## V_O + H near the HfO$_{2}$/Si(001) interface, 2.7 Å into the amorphous HfO2 from interface 1, the upper (001) face of Si against HfO2
HISS results
remark: one site in one model; a nearby site is lower; a lower state of another sort isn't counted; a lower structure may be missing; not checked against measurements
passivation reaction energy (negative if exothermic) exchanging atoms with H2 molecules (Fermi level at mid-gap of Si): -0.26 eV

## aluminium nitride, N self-interstitial (N$_{\mathrm{i}}$), net spin 2 μB at charge +1 and 1 μB at charge 0
HSE06 + one-dimensional multiphonon theory results
remark: such values missed their lab check badly, and real capture can be far faster
direct multiphonon capture cross-section at 300 K (hole capture at charge 0): 2.6e-18 cm²
direct multiphonon capture cross-section at 150 K (hole capture at charge 0): 2.4e-18 cm²
direct multiphonon capture cross-section at 450 K (hole capture at charge 0): 3.6e-18 cm²
direct multiphonon capture coefficient at 300 K (hole capture at charge 0): 2.4e-11 cm³/s
activation energy of the capture cross-section near 300 K (hole capture at charge 0): 0.02 eV

## amorphous gallium-zinc oxide (1:2 Ga:Zn), Zn atom (bonded to 4 O and 1 H; to 4 O without the defect; 1.90 Å from the defect) at interstitial H (charge -1; as H on metal; nearest metals Zn at 1.7 Å, Zn at 1.8 Å, Zn at 1.9 Å, Zn at 2.6 Å and Zn at 3.3 Å)
HSE06 on r2SCAN geometries results
remark: such values missed their lab check; a learned potential made the glass; usually not the lowest form at this charge
quadrupole coupling C_Q of ⁶⁷Zn: 14.7 MHz

## zinc at the coincidence-lattice interface of iridium (111) with the titanium-terminated (111) face of TiN, one solute atom per 1.02 nm², matched at 16:13 surface cells, rotated by 13.9°, TiN strained by 0.8% and 0.8%
r2SCAN results
remark: not checked against measurements; an idealized interface, with no sites tried inside the TiN
segregation energy from a substitutional site in bulk Ir (negative if bound) (most stable site): -0.20 eV